DFT results

Q: What does RPBE//rev-vdW-DF2 give for Co(tmeda) adsorbed on Co/Si-terminated CoSi(100) (tmeda: tetramethylethylenediamine) (remark: the same calculation in rev-vdW-DF2 missed its lab check)?
A: The reaction energy to form it from solid cobalt and gaseous CH₄, NH₃ and H₂ is 7.54 eV.

Task: estimate the r2SCAN+rVV10//rev-vdW-DF2 result for adsorbed CHCC on Al-terminated Al₃Ti(110) (remark: the same calculation in rev-vdW-DF2 missed its lab check).
Answer: reaction energy of formation from gaseous CH₄ and gaseous H₂ 4.56 eV

Q: What does r2SCAN+rVV10//rev-vdW-DF2 give for CHOH/Rh(111) (remark: the same calculation in rev-vdW-DF2 missed its lab check; the slab's lower magnetic state isn't used)?
A: The formation energy w.r.t. CH₄(g) + H₂O(g) + H₂(g) is 1.27 eV.

Task: estimate the rev-vdW-DF2 result for the Al(CH₃)₂ adsorbate on a NiAl(110) slab with Al/Ni termination and 3.7 preadsorbed C5H5 per nm² (slab area 1.64 × 10⁻¹⁴ cm² per cell) (remark: this method missed its lab check on clean surfaces; an adsorbed state may be short-lived).
Answer: formation energy relative to Al(s), CH₄(g) and H₂(g) 0.91 eV

Task: estimate the RPBE//rev-vdW-DF2 result for CHCH₂CHC/Ir(211) (remark: the same calculation in rev-vdW-DF2 missed its lab check).
Answer: reaction energy of formation from gaseous CH₄ and gaseous H₂ 4.58 eV

Task: estimate the optB88-vdW//rev-vdW-DF2 result for SiHSiH/Ru(101̄5) (remark: the same calculation in rev-vdW-DF2 missed its lab check; an adsorbate has partly split).
Answer: reaction energy of formation from gaseous SiH₄ and gaseous H₂ -4.49 eV

Q: What does RPBE//rev-vdW-DF2 give for CH₂NC adsorbed on CoAl(110) exposing both Al and Co atoms (remark: the same calculation in rev-vdW-DF2 missed its lab check)?
A: The formation energy w.r.t. CH₄(g) + NH₃(g) + H₂(g) is 3.56 eV.

Task: estimate the HSE result for the O-site N dopant in amorphous InGaZnO (In/Ga/Zn = 2/1/3) (EF = EC, relative to ½N₂ and ½O₂, O site with In neighbors at 2.19, 2.22, 2.23 and 2.25 Å in the pristine host) (remark: a learned potential made the glass; not checked against measurements, and a related check on crystals missed; one site in one model).
Answer: formation energy in charge state +1 5.54 eV and formation energy in charge state -1 4.03 eV

Task: estimate the r²SCAN result for the O-site F dopant in amorphous InGaZnO (In/Ga/Zn = 2/1/1) (average over sites, Fermi energy at the conduction band bottom, with respect to ½F₂ and ½O₂) (remark: a learned potential made the glass; not checked against measurements; the sites that gave a value needn't be typical; some sites trap no further electrons; some of its traps are shallow in r2SCAN, and may ionise in a larger cell).
Answer: formation energy in charge state -1 0.87 eV

Q: What does RPBE//rev-vdW-DF2 give for Cp adsorbed on Si-terminated C54-TiSi2(111) precovered with 8.8 Si per nm² (slab area 1.36 × 10⁻¹⁴ cm² per cell) (remark: the same calculation in rev-vdW-DF2 missed its lab check on clean surfaces)?
A: The reaction energy of formation from gaseous CH₄ and gaseous H₂ is 7.10 eV and the weakening of adsorption relative to the clean surface (positive if weaker) is 0.47 eV.

Q: What does HISS give for an interstitial N2 molecule in amorphous In-Ga-Zn oxide (In:Ga:Zn = 2:2:1) (mean over sites beside voids, Fermi level at the conduction band minimum, against N2 gas) (remark: a learned potential made the glass; not checked against measurements; without dispersion)?
A: The formation energy in charge state 0 is 1.08 eV.

Task: estimate the r²SCAN result for fluorine substituting for oxygen in amorphous indium gallium oxide with In:Ga = 3:1 (EF at CBM, vs. ½F₂ and ½O₂, original O-site coordination: 1 Ga (2.01 Å) + 3 In (2.07, 2.08, 2.28 Å)) (remark: a learned potential made the glass; not checked against measurements; one site in one model).
Answer: formation energy in charge state +1 -1.13 eV

Q: What does rev-vdW-DF2 give for CH₂C(CH)CH₂* on Al-terminated θ-CuAl₂(001) (remark: this method missed its lab check; the surface itself rearranges)?
A: The reaction energy of formation from gaseous CH₄ and gaseous H₂ is 3.32 eV.

Q: What does rev-vdW-DF2 give for surface-bound CNH on silicon-terminated tetragonal MoSi₂(112) (remark: this method missed its lab check)?
A: The formation energy w.r.t. CH₄(g) + NH₃(g) + H₂(g) is 1.92 eV.

Task: estimate the RPBE//rev-vdW-DF2 result for the adsorbed Ta(CH₃O)₃(NH) species on the N-terminated (101̄1) facet of ε-phase TaN (remark: the same calculation in rev-vdW-DF2 missed its lab check).
Answer: formation energy (reference states: Ta(s), CH₄(g), H₂O(g), NH₃(g), H₂(g)) -0.67 eV

Task: estimate the HSE result for H interstitial (H_i) near the interface, m-ZrO₂(001) on a-SiO₂ (0.9 Å into the amorphous SiO2 from interface 1, bonded to 1 O at charge +1, bonded to 1 Si at charge -1, Fermi level at the VBM of monoclinic ZrO2, against H2 molecules) (remark: one site in one model; the H stays a proton, with its electrons on the stack's own atoms; not checked against measurements).
Answer: defect formation energy in charge state 0 1.46 eV